DFT results

hybrid DFT (HSE06) run on Ca3SnSe4 (P4/mmm) finished: calculated VBM–CBM gap = 0.70 eV
r²SCAN+U run on Sr2Ti3O8 (C2/m) finished: magnetization M = 0.00 μ_B/atom